| Crystal | Symmetry | Functional | Result |
|---|---|---|---|
| plumboselite (Pb₃O₂(SeO₃)) | - | r2SCAN+rVV10 | square root of the a-axis mean-square displacement of Pb at 298 K 0.111 Å; root-mean-square displacement of lead atoms along b at 298 K 0.109 Å; u_rms of Pb along c at 298 K 0.111 Å; square root of the a-axis mean-square displacement of Se at 298 K 0.099 Å; root-mean-square displacement of selenium atoms along b at 298 K 0.101 Å; u_rms of Se along c at 298 K 0.098 Å |
| BaLa2MnSe5 | I4/mcm | r2SCAN+rVV10 | u_rms of Ba along c at 298 K 0.131 Å; Ba RMS displacement ⊥ c at 298 K 0.117 Å; u_rms of La along c at 298 K 0.102 Å; La RMS displacement ⊥ c at 298 K 0.092 Å; u_rms of Mn along c at 298 K 0.086 Å; Mn RMS displacement ⊥ c at 298 K 0.111 Å |
| BaSiTeO₆ | P-31c, No. 163 | r²SCAN | u_rms of O along c at 298 K 0.088 Å; O RMS displacement ⊥ c at 298 K 0.079 Å |
| Mn₂(SO₄)(OH)₂ | C2/c, No. 15 | r2SCAN+U | square root of the a-axis mean-square displacement of Mn at 298 K 0.106 Å; root-mean-square displacement of manganese atoms along b at 298 K 0.088 Å; u_rms of Mn along c at 298 K 0.092 Å; square root of the a-axis mean-square displacement of H at 298 K 0.140 Å; root-mean-square displacement of hydrogen atoms along b at 298 K 0.172 Å; u_rms of H along c at 298 K 0.185 Å |
| Mn₃B₇O₁₃F | R3c, No. 161 | r2SCAN+U | u_rms of Mn along c at 298 K 0.083 Å; Mn RMS displacement ⊥ c at 298 K 0.075 Å; u_rms of B along c at 298 K 0.067 Å; B RMS displacement ⊥ c at 298 K 0.061 Å; u_rms of O along c at 298 K 0.072 Å; O RMS displacement ⊥ c at 298 K 0.066 Å |
| InAlRuO₆ | P-31c, No. 163 | r²SCAN | u_rms of O along c at 298 K 0.076 Å; O RMS displacement ⊥ c at 298 K 0.071 Å |
| Ni₂PdO₄ | Cmmm, No. 65 | r2SCAN+U | square root of the a-axis mean-square displacement of Ni at 298 K 0.070 Å; root-mean-square displacement of nickel atoms along b at 298 K 0.070 Å; u_rms of Ni along c at 298 K 0.063 Å; square root of the a-axis mean-square displacement of Pd at 298 K 0.060 Å; root-mean-square displacement of palladium atoms along b at 298 K 0.051 Å; u_rms of Pd along c at 298 K 0.047 Å |
| La₃CoO₆ | Cmc2₁, No. 36 | r2SCAN+U | square root of the a-axis mean-square displacement of O at 298 K 0.098 Å; root-mean-square displacement of oxygen atoms along b at 298 K 0.091 Å; u_rms of O along c at 298 K 0.087 Å |
| Tl₂TiO₃ | Pnma, No. 62 | r²SCAN | square root of the a-axis mean-square displacement of Tl at 298 K 0.135 Å; root-mean-square displacement of thallium atoms along b at 298 K 0.140 Å; u_rms of Tl along c at 298 K 0.141 Å; square root of the a-axis mean-square displacement of Ti at 298 K 0.090 Å; root-mean-square displacement of titanium atoms along b at 298 K 0.088 Å; u_rms of Ti along c at 298 K 0.106 Å |
| Rb₂CuTaS₄ | Fddd, No. 70 | r2SCAN+rVV10 | square root of the a-axis mean-square displacement of Ta at 298 K 0.088 Å; root-mean-square displacement of tantalum atoms along b at 298 K 0.115 Å; u_rms of Ta along c at 298 K 0.120 Å; square root of the a-axis mean-square displacement of S at 298 K 0.118 Å; root-mean-square displacement of sulfur atoms along b at 298 K 0.149 Å; u_rms of S along c at 298 K 0.149 Å |
| Ba(OH)₂·H₂O | Pmc2₁, No. 26 | r2SCAN+rVV10 | square root of the a-axis mean-square displacement of H at 298 K 0.183 Å; root-mean-square displacement of hydrogen atoms along b at 298 K 0.176 Å; u_rms of H along c at 298 K 0.189 Å |
| BiGaTeO₆ | P312, No. 149 | r²SCAN | u_rms of Bi along c at 298 K 0.076 Å; Bi RMS displacement ⊥ c at 298 K 0.080 Å; u_rms of Ga along c at 298 K 0.081 Å; Ga RMS displacement ⊥ c at 298 K 0.064 Å; u_rms of Te along c at 298 K 0.066 Å; Te RMS displacement ⊥ c at 298 K 0.057 Å |